## CaTaRh$_2$ (space group P4/mmm)
r²SCAN results
nearest neighbours (Ta–Rh): 2.67 Å
nearest neighbours (Ca–Rh): 3.14 Å

## HfTiFe$_2$ (space group Cmcm)
r²SCAN results
nearest neighbours (Ti–Fe): 2.57 Å
nearest neighbours (Hf–Fe): 2.60 Å

## C$_{22}$H$_{24}$Cl$_2$N$_2$O$_4$ (space group P$\bar{1}$)
r²SCAN+rVV10 results
nearest neighbours (H–N): 1.05 Å
nearest neighbours (C–H): 1.08 Å
nearest neighbours (C–O): 1.24 Å
nearest neighbours (C–N): 1.35 Å
nearest neighbours (C–C): 1.38 Å
nearest neighbours (C–Cl): 1.74 Å

## EuMnOTe$_2$ (space group C2/m)
r²SCAN results
nearest neighbours (Mn–O): 1.93 Å
nearest neighbours (Eu–O): 2.40 Å
nearest neighbours (Mn–Te): 2.69 Å

## SrVF5 (space group P21/c)
r²SCAN+U results
nearest neighbours (V–F): 1.88 Å
nearest neighbours (Sr–F): 2.45 Å

## PdPaF$_6$ (space group P$\bar{1}$)
r²SCAN+rVV10 results
nearest neighbours (Pa–F): 2.12 Å
nearest neighbours (Pd–F): 2.18 Å

## ZrRh$_3$Si$_2$ (space group C2/m)
r²SCAN results
nearest neighbours (Rh–Si): 2.28 Å
nearest neighbours (Zr–Rh): 2.88 Å
nearest neighbours (Zr–Si): 2.91 Å

## Ca2MnP2 (space group Ibam)
r²SCAN results
nearest neighbours (Mn–P): 2.43 Å
nearest neighbours (Ca–P): 2.90 Å

## CrMnGaC (space group R3m)
r²SCAN results
nearest neighbours (Cr–C): 1.95 Å
nearest neighbours (Mn–C): 2.01 Å
nearest neighbours (Cr–Ga): 2.65 Å

## rhombohedral RbCo2RhCl8 (space group #148)
r²SCAN+U+rVV10 results
nearest neighbours (Co–Cl): 2.21 Å
nearest neighbours (Rh–Cl): 2.35 Å
nearest neighbours (Rb–Cl): 3.53 Å

## C$_7$H$_{12}$INO (space group P$\bar{1}$)
r²SCAN+rVV10 results
nearest neighbours (H–N): 1.03 Å
nearest neighbours (C–H): 1.09 Å
nearest neighbours (C–O): 1.24 Å
nearest neighbours (C–I): 2.21 Å

## Ca$_2$GaTcO$_6$ (space group P2$_1$/c)
r²SCAN results
nearest neighbours (Tc–O): 1.95 Å
nearest neighbours (Ga–O): 1.96 Å
nearest neighbours (Ca–O): 2.33 Å